{"formula": "BaVF6", "sg": "C2/m", "xc": "r2SCAN+U", "atomic volume [Å³ per atom]": 14}